DFT results

## 4H-SiC, defect pair of gallium substituting for silicon and chlorine substituting for carbon, 4H polytype, charge +1, spin 1/2, on the hexagonal site of C and the hexagonal site of Si, about Cs symmetry, nucleus: Cl with 3 Si at 2.22 to 2.47 Å and 1 Ga at 2.36 Å, part of the defect, 2.47 Å from the atom with the most spin
hybrid DFT (HSE06) results
remark: the sign means little, as η is near 1
³⁵Cl NQCC: 13.3 MHz
η$_Q$: 0.99